With r2SCAN meta-GGA, we obtain for Al$_2$Se$_2$S [No. 44] a heat of formation of -1.1 eV/atom.
With rev-vdW-DF2, we obtain for fluorite-type SrCl2 [Fm-3m] a heat of formation of -2.7 eV/atom. As measured, it has a formation enthalpy of -828.4 kJ/mol, or -2.862 eV/atom (298 K).
Calculations on CuInSeS [No. 24] with HSE06 hybrid DFT yield a heat of formation of -0.6 eV/atom.
Calculations on HfGe$_2$O$_6$ [No. 15] with HSE06 hybrid DFT yield a heat of formation of -2.3 eV/atom.